ordered Zn<sub>0.75</sub>Hg<sub>0.25</sub>Sn<sub>2</sub> (space group Pm-3m) by HISS (remark: doubtful) → density of states within about 0.4 eV of the Fermi level 0.250 states/eV per atom
HfO<sub>4</sub>Sn (space group C2/c), biaxial ε<sub>∥</sub> = -0.75%, (100) plane by MACE-MPA-0 (machine-learned potential) → volume 12 Å³/atom
Ca3SiS (space group Imma) by HSE06 hybrid DFT → formation energy -1.1 eV/atom
GaIrRhZn (space group F-43m) by r2SCAN meta-GGA → lattice constant a 5.997 Å, density 13.25 g/cm³, mean distance to the nearest neighbour 2.597 Å
CdLiRbSe<sub>2</sub> (space group I-4m2) by DFT (PBEsol) → volume 26 Å³/atom
AgBiOSe (space group P4/nmm) by rVV10 (remark: without LO-TO splitting) → highest zone-center phonon frequency 380 cm-1
Na2MgBrClI2 (space group Immm) by DFT (PBEsol) (remark: without LO-TO splitting) → highest zone-center phonon frequency 351 cm-1
AuInAg (space group R-3m) by DFT (PBEsol) → density 10.83 g/cm³, mean distance to the nearest neighbour 2.733 Å, lattice constant a 4.693 Å, lattice constant c 20.25 Å, mean distance from the Ag site to its 4 nearest neighbours 2.810 Å
CdSiSr (space group P6<sub>3</sub>/mmc) by DFT (PBEsol) → lowest optical phonon at the zone centre (negative if imaginary) 49.94 cm⁻¹
RuPt5 (space group C2/m) by DFT (PBEsol) → formation energy 0.0 eV/atom
C<sub>3</sub>Lu<sub>2</sub>N<sub>6</sub> (space group R-3c) by r2SCAN meta-GGA → static dielectric constant 8
GeInLa<sub>2</sub> (space group P4/mmm) by v2-sregTM → density of states within about 0.2 eV of the Fermi level 0.700 states/eV per atom, mean Fermi velocity 3.607 10⁵ m/s